Simulation summary

According to DFT-r2SCAN, the 121Sb Mössbauer parameters of Zr5CuSb3 in #193 has an isomer shift at Sb nuclei (InSb standard) of 1.97 mm/s, an electric quadrupole interaction parameter eQV_zz for antimony of -2.47 mm/s, a zz component of the Sb electric-field-gradient tensor in its principal axis system of 5.62 ×10²¹ V/m² and an asymmetry parameter η of the Sb EFG tensor of 0.86. According to DFT-r2SCAN, Ca2Ag3AlGe4 in P-4m2 has a ρλ along the worst axis of 141 ×10⁻¹⁶ Ω m².